DFT results

| Formula | Theory | Valence band offset ΔEv (positive if lower in the substrate) [eV] | Conduction band offset ΔEc (positive if lower in the substrate) [eV] |
|---|---|---|---|
| film of tetragonal PtS (101) on cubic CaF₂ (111) | r²SCAN+rVV10 with HSE06 band edges | 4.48 | -3.44 |